First-principles data

compound, symmetry, method, remark, formation energy [eV/atom]
zinc blende Si0.5Sn0.5, -, DFT-PBE, -, 0.15
AlScO3, Pm-3m, DFT-r2SCAN, -, -3.15
IrWO5, Amm2, r²SCAN+D3(BJ)-ATM, doubtful: it includes the strain energy of another functional's geometry, -1.50
PtHg3Se3Te, P4/mmm, PET-MAD-S 1.6 (machine-learned potential), -, 0.01
MgAu4Sn, F-43m, DFT-PBE, -, -0.16
GeSiN2O, Cc, DFT-PBEsol, doubtful: it includes the strain energy of another functional's geometry, -1.14
ordered Ta0.5Nb0.5Mo2, F-43m, DFT-PBEsol, -, 0.08
Ce3HfO8, P4/mmm, MACE-MPA-0 (machine-learned potential), -, -3.60